Task: estimate the r²SCAN+rVV10 result for the reaction Ge-O-H* + TiCl4 → Ge-O-TiCl3* + HCl (next cycle's ligand exchange; following O-H* + GeCl4 → O-GeCl3* + HCl and then O-GeCl3* + H2O → O-GeCl2(OH)* + HCl and then O-GeCl2(OH)* + H2O → O-GeCl(OH)2* + HCl and then O-GeCl(OH)2* + H2O → O-Ge(OH)3* + HCl; the grafted Ge is bonded to one O of the surface) on low-cristobalite SiO<sub>2</sub>(101) carrying 4.9 single (Q³) SiOH groups per 100 Å² (A<sub>cell</sub> = 1.63 nm²).
Answer: top of the slab's occupied states referenced to vacuum after the step once any gaseous product has left -8.24 eV, E<sub>LUMO</sub> − E<sub>vac</sub> of the slab after reaction, with any gaseous byproduct removed -4.39 eV and change in slab dipole per cell along the outward normal from before to after the step, once any volatile product has left -0.20 e Å